Computed values

Calculations on K5PtAuO2 (space group P4/mmm) with MACE-MPA-0 (machine-learned potential) yield a bulk modulus B of 20 GPa. Calculations on Al5N3As2 (space group Cm) with MACE-MPA-0 (machine-learned potential) yield a bulk modulus B of 130 GPa. With SevenNet-0 (machine-learned potential), we obtain for Ti3GeO (space group Pm-3m) a bulk modulus B of 147 GPa. Calculations on Sc4SiGeSe2 (space group P2/m) with MACE-MPA-0 (machine-learned potential) yield a bulk modulus B of 68 GPa. With DFT-PBEsol, we obtain for CsSrBi (space group P4/nmm) (P = 3 GPa) a bulk modulus B of 26 GPa. Calculations on PdPtLiZn (space group I4/mmm) with DFT-PBEsol yield a bulk modulus B of 137 GPa. With PET-MAD-S 1.6 (machine-learned potential), we obtain for Y5InN6 (space group P2/m) a bulk modulus B of 156 GPa. With DFT-PBEsol, we obtain for HfSiTe (space group P4/nmm) a bulk modulus B of 57 GPa. Calculations on Ti3Ni2Ga3 (space group P-62m) with MACE-MPA-0 (machine-learned potential) yield a bulk modulus B of 133 GPa. With DFT-PBEsol, we obtain for Sr3Fe2O4F2 (space group I4/mmm) a bulk modulus B of 93 GPa. Calculations on Co10Au2In3Bi (space group Pmmm) with MACE-MPA-0 (machine-learned potential) yield a bulk modulus B of 146 GPa. With PET-OMAD-S (machine-learned potential), we obtain for GaAlBP3 (space group Cm) a bulk modulus B of 100 GPa. Calculations on Mo3S5Se (space group P3m1) with GFN1-xTB (tight binding) (remark: doubtful: it relaxed to a cell whose proportions differ from the given one's by over 8%) yield a bulk modulus B of 51 GPa. Calculations on HgMg2Te3 (space group Imm2) with SG4 yield a bulk modulus B of 38 GPa. Calculations on SnSi5N8 (space group I-4) with GFN1-xTB (tight binding) yield a bulk modulus B of 182 GPa. Calculations on Zr2Ti2Ru3N7 (space group R3m) with PET-OMat-S (machine-learned potential) yield a bulk modulus B of 263 GPa.